* Ba$_{3}$LaLu$_{2}$ScO$_{9}$ in No. 146: Boltzmann equation in the hybrid HSE06 share of the lattice thermal conductivity that is tunnelling between modes in HSE06 at 300 K 23 %, mean width of the phonons, as a share of their frequency, in HSE06 at 300 K 4.4 %, mean lattice thermal conductivity at 300 K by the Boltzmann equation in HSE06 1.85 W/(m K)